Task: estimate the GGA-PBEsol result for monoclinic (P21/c) ZrO2 with Y on 12.5% and Ge on 6.25% of cation sites and compensating vacancies on 3.12% of O sites (zero stress, one Zr26Y4Ge2O62 special quasirandom structure (SQS)) (remark: not checked against measurements).
Answer: calculated energy band gap (counting any defect levels) 3.42 eV